HSE06 gives B on C's site next to Ga on Si's site in 4H-SiC (P63mc) (in its lowest form at each charge) (remark: the pair may not be bound; not checked against measurements) a ΔV_rel (q = -2, E_F = E_V) of 9.8 Å3, a trace of the relaxation volume tensor for q = -2, E_F at the CBM of 9.0 Å3, a biaxial strain coefficient of the formation energy ((001) plane, tensile strain positive) in charge state -2, Fermi energy at the valence-band maximum of -190 meV/%, a minimum ∂E_form/∂ε over orientations, uniaxial tension along [100] with lateral relaxation, charge state -2, Fermi level at E_v of -80 meV/% and a max. dE_f/dε over orientations (uniaxial stress ∥ [100], tensile ε > 0, q = -2, E_F = E_VBM) of -73 meV/%.
HSE06 predicts that the Au_i defect in BN (#216) (at the lowest point of the migration energy curve) (remark: not checked against measurements) has a ΔV_rel (q = -1, E_F = E_V) of 26.5 Å3 and a trace of the relaxation volume tensor for q = -1, E_F at the CBM of 25.9 Å3.
HSE06 gives the Fe_Ga defect in ZB GaAs (most stable geometry for each charge state) a ΔV_rel (q = -1, E_F = E_V) of 0.9 Å3, a trace of the relaxation volume tensor for q = -1, E_F at the CBM of -17.8 Å3, a biaxial strain coefficient of the formation energy ((001) plane, tensile strain positive) in charge state -1, Fermi energy at the valence-band maximum of -5 meV/% and a slope of defect formation energy vs. tensile strain, uniaxial stress along [110], charge -1, Fermi level at the valence band edge of -2 meV/%.
HSE06 gives the He_i defect in theta-Al2O3 (#12) (at the lowest point of the migration energy curve) (remark: not checked against measurements) a relaxation volume of the defect with charge 0 of 4.5 Å3.